First-principles data

Compound & Space group & Functional & Remark & Static dielectric constant \\
\hline
tetragonal AuAlS$_2$ & P4$_2$/m & PBEsol & doubtful: it relaxed to a cell whose proportions differ from the given one's by over 8% & 6 \\
tetragonal B$_4$P$_3$As & I-42m & PBEsol & doubtful & 10 \\